Calculated properties

| formula | space group | functional | result |
|---|---|---|---|
| CsBaSiO₄H | P2₁, monoclinic | r2SCAN | electron density of states mass 0.50 m_e; effective density of conduction states at 300 K 9e+18 per cm³; distance to the next conduction band 1.20 eV; hole mass 13 m_e; hole density of states mass 14 m_e; effective density of valence states at 300 K 1.4e+21 per cm³ |
| InBa₂O₃Br | P4/nmm, tetragonal | r2SCAN | electron density of states mass 0.38 m_e; effective density of conduction states at 300 K 6e+18 per cm³; distance to the next conduction band 0.15 eV; hole mass 0.95 m_e; hole density of states mass 2.2 m_e; effective density of valence states at 300 K 8.4e+19 per cm³ |
| MnNiMg₁₄O₁₆ | P4/mmm, tetragonal | r2SCAN+U | electron density of states mass 14 m_e; effective density of conduction states at 300 K 1.3e+21 per cm³; distance to the next conduction band of its spin 0.05 eV; hole mass 3.0 m_e; hole density of states mass 5.3 m_e; effective density of valence states at 300 K 3e+20 per cm³ |
| Tl2Tb2HfSe6 | C2/m | r2SCAN+rVV10 | electron density of states mass 1.3 m_e; effective density of conduction states at 300 K 3.9e+19 per cm³; distance to the next conduction band 0.15 eV; hole mass 0.44 m_e; hole density of states mass 0.51 m_e; effective density of valence states at 300 K 9.2e+18 per cm³ |
| C₁₄H₁₂CoN₂O₁₀ | P1̄, triclinic | r2SCAN+rVV10 | electron density of states mass 1.7 m_e; effective density of conduction states at 300 K 5.8e+19 per cm³; distance to the next conduction band of its spin 0.02 eV; distance to the conduction bottom of the other spin 0.01 eV; hole density of states mass 19 m_e; effective density of valence states at 300 K 2e+21 per cm³ |
| Mn₂O₅P | P1̄, triclinic | r2SCAN+U | electron density of states mass 6.3 m_e; effective density of conduction states at 300 K 3.9e+20 per cm³; distance to the next conduction band of its spin 0.09 eV; hole mass 9.8 m_e; hole density of states mass 9.6 m_e; effective density of valence states at 300 K 7.5e+20 per cm³ |
| SrCa5O6 | C2/m | r2SCAN | electron density of states mass 1.1 m_e; effective density of conduction states at 300 K 3.1e+19 per cm³; distance to the next conduction band 0.97 eV; hole mass 1.4 m_e; hole density of states mass 3.4 m_e; effective density of valence states at 300 K 1.6e+20 per cm³ |
| PuHCl₃ | P1̄, triclinic | r2SCAN+rVV10 | electron density of states mass 9.0 m_e; effective density of conduction states at 300 K 6.8e+20 per cm³; distance to the next conduction band of its spin 0.01 eV; distance to the conduction bottom of the other spin 1.63 eV; hole mass 50 m_e; hole density of states mass 9.0 m_e |
| Bi₄Ba₈O₁₇ | P1, triclinic | r2SCAN | electron density of states mass 1.2 m_e; effective density of conduction states at 300 K 3.5e+19 per cm³; distance to the next conduction band 0.57 eV; hole mass 0.87 m_e; hole density of states mass 1.3 m_e; effective density of valence states at 300 K 3.8e+19 per cm³ |
| TiEuO₃Cl | C2/m, monoclinic | r2SCAN | electron density of states mass 5.4 m_e; effective density of conduction states at 300 K 3.2e+20 per cm³; distance to the next conduction band of its spin 0.00 eV; distance to the conduction bottom of the other spin 2.90 eV; hole mass 5.4 m_e; hole density of states mass 6.8 m_e |
| VSrLi₃N₃ | R3̄, rhombohedral | r2SCAN | electron density of states mass 8.4 m_e; effective density of conduction states at 300 K 6.2e+20 per cm³; distance to the next conduction band 0.00 eV; hole mass 25 m_e; hole density of states mass 26 m_e; effective density of valence states at 300 K 3.4e+21 per cm³ |
| Li2LaTcN4 | Pmn21 | r2SCAN | electron density of states mass 6.2 m_e; effective density of conduction states at 300 K 3.9e+20 per cm³; distance to the next conduction band 0.00 eV; hole mass 1.4 m_e; hole density of states mass 1.8 m_e; effective density of valence states at 300 K 6.3e+19 per cm³ |
| ZnH₆S₄O₁₆ | P2₁/c, monoclinic | r2SCAN+rVV10 | electron density of states mass 0.59 m_e; effective density of conduction states at 300 K 1.1e+19 per cm³; distance to the next conduction band 0.40 eV; hole mass 6.6 m_e; hole density of states mass 9.1 m_e; effective density of valence states at 300 K 6.9e+20 per cm³ |
| C₁₅H₁₂Br₂O | Cc, monoclinic | r2SCAN+rVV10 | electron density of states mass 7.2 m_e; effective density of conduction states at 300 K 4.9e+20 per cm³; distance to the next conduction band 0.04 eV; hole mass 14 m_e; hole density of states mass 12 m_e; effective density of valence states at 300 K 1.1e+21 per cm³ |
| SnCr₃Na₃Se₈ | R3̄m, rhombohedral | r2SCAN | electron density of states mass 0.17 m_e; effective density of conduction states at 300 K 1.8e+18 per cm³; distance to the next conduction band of its spin 1.77 eV; distance to the conduction bottom of the other spin 0.90 eV; hole mass 1.4 m_e; hole density of states mass 2.5 m_e |
| Sn₂Ni₃Li₅O₁₀ | P1̄, triclinic | r2SCAN+U | electron density of states mass 3.5 m_e; effective density of conduction states at 300 K 1.6e+20 per cm³; distance to the next conduction band of its spin 3.63 eV; distance to the conduction bottom of the other spin 2.18 eV; hole mass 3.0 m_e; hole density of states mass 3.9 m_e |
| Sc₂Cu₂Sr₃O₅Se₂ | I4/mmm, tetragonal | r2SCAN | electron density of states mass 0.35 m_e; effective density of conduction states at 300 K 5.3e+18 per cm³; distance to the next conduction band 0.53 eV; hole mass 1.2 m_e; hole density of states mass 3.6 m_e; effective density of valence states at 300 K 1.7e+20 per cm³ |
| Cr₃MnO₈ | Cmc2₁, orthorhombic | r2SCAN+U | electron density of states mass 5.3 m_e; effective density of conduction states at 300 K 3.1e+20 per cm³; distance to the next conduction band of its spin 0.00 eV; distance to the conduction bottom of the other spin 1.70 eV; hole mass 3.8 m_e; hole density of states mass 4.5 m_e |
| Pb2Cu(OH)2Cl3 | I41/acd | r2SCAN+rVV10 | electron density of states mass 0.79 m_e; effective density of conduction states at 300 K 1.7e+19 per cm³; distance to the next conduction band 0.30 eV; hole mass 2.8 m_e; hole density of states mass 3.9 m_e; effective density of valence states at 300 K 1.9e+20 per cm³ |
| PmCeCs₂Se₄ | P2/m, monoclinic | r2SCAN+rVV10 | electron density of states mass 1.0 m_e; effective density of conduction states at 300 K 2.6e+19 per cm³; distance to the next conduction band of its spin 0.01 eV; hole density of states mass 25 m_e; effective density of valence states at 300 K 3.2e+21 per cm³; distance to the next valence band of its spin 1.48 eV |
| PuFr₂O₅ | P4/mmm, tetragonal | r2SCAN+rVV10 | electron density of states mass 26 m_e; effective density of conduction states at 300 K 3.4e+21 per cm³; distance to the next conduction band 0.79 eV; hole mass 2.7 m_e; hole density of states mass 6.1 m_e; effective density of valence states at 300 K 3.8e+20 per cm³ |
| MoVBaO₆ | C2, monoclinic | r2SCAN+U | electron density of states mass 6.9 m_e; effective density of conduction states at 300 K 4.5e+20 per cm³; distance to the next conduction band of its spin 0.09 eV; distance to the conduction bottom of the other spin 0.39 eV; hole mass 5.2 m_e; hole density of states mass 4.9 m_e |
| copper(II) chromate (CuCrO₄) | C2/c, monoclinic | r2SCAN | electron density of states mass 5.5 m_e; effective density of conduction states at 300 K 3.2e+20 per cm³; distance to the next conduction band of its spin 0.16 eV; hole mass 3.8 m_e; hole density of states mass 4.2 m_e; effective density of valence states at 300 K 2.2e+20 per cm³ |
| CrGeWO₆ | P4₂nm, tetragonal | r2SCAN+U | electron density of states mass 6.0 m_e; effective density of conduction states at 300 K 3.7e+20 per cm³; distance to the next conduction band of its spin 0.43 eV; hole mass 4.9 m_e; hole density of states mass 10 m_e; effective density of valence states at 300 K 8.5e+20 per cm³ |
| K2SeBr2Cl4 | I4/mmm | r2SCAN+rVV10 | electron density of states mass 1.1 m_e; effective density of conduction states at 300 K 3.1e+19 per cm³; distance to the next conduction band 1.21 eV; hole mass 1.4 m_e; hole density of states mass 1.8 m_e; effective density of valence states at 300 K 6e+19 per cm³ |
| UY₂Sr₃N₆ | C2/m, monoclinic | r2SCAN | electron density of states mass 4.7 m_e; effective density of conduction states at 300 K 2.5e+20 per cm³; distance to the next conduction band 0.05 eV; hole mass 3.8 m_e; hole density of states mass 12 m_e; effective density of valence states at 300 K 1e+21 per cm³ |
| GeV₄Se₄S₄ | F4̄3m, cubic | r2SCAN | electron density of states mass 1.2 m_e; effective density of conduction states at 300 K 3.5e+19 per cm³; distance to the next conduction band of its spin 0.25 eV; hole mass 5.6 m_e; hole density of states mass 9.6 m_e; effective density of valence states at 300 K 7.5e+20 per cm³ |
| ordered CaAs₀.₅P₀.₅ | P3m1, trigonal | r2SCAN+rVV10 | electron density of states mass 0.57 m_e; effective density of conduction states at 300 K 1.1e+19 per cm³; distance to the next conduction band 2.48 eV; hole mass 0.54 m_e; hole density of states mass 0.85 m_e; effective density of valence states at 300 K 2e+19 per cm³ |
| ZnCa₂O₃ | Immm, orthorhombic | r2SCAN | electron density of states mass 0.39 m_e; effective density of conduction states at 300 K 6e+18 per cm³; distance to the next conduction band 2.46 eV; hole mass 1.7 m_e; hole density of states mass 7.9 m_e; effective density of valence states at 300 K 5.5e+20 per cm³ |
| NpBaK₂Te₄ | P2/m, monoclinic | r2SCAN+rVV10 | electron density of states mass 8.6 m_e; effective density of conduction states at 300 K 6.3e+20 per cm³; distance to the next conduction band of its spin 0.00 eV; hole mass 1.1 m_e; hole density of states mass 1.8 m_e; effective density of valence states at 300 K 6.2e+19 per cm³ |
| NbFeMn₂O₆ | R3, rhombohedral | r2SCAN+U | electron density of states mass 31 m_e; effective density of conduction states at 300 K 4.2e+21 per cm³; distance to the next conduction band of its spin 0.00 eV; hole mass 11 m_e; hole density of states mass 16 m_e; effective density of valence states at 300 K 1.6e+21 per cm³ |
| BeCl₂·4H₂O | P2₁/c, monoclinic | r2SCAN+rVV10 | electron density of states mass 0.47 m_e; effective density of conduction states at 300 K 8.1e+18 per cm³; distance to the next conduction band 0.91 eV; hole mass 8.7 m_e; hole density of states mass 9.8 m_e; effective density of valence states at 300 K 7.7e+20 per cm³ |